Calculated properties

With PBEsol, we obtain for La2AgAu (space group Pmn21) a ΔE_mix vs. Pnma LaAu and Pnma LaAg of -3.389 meV atom⁻¹.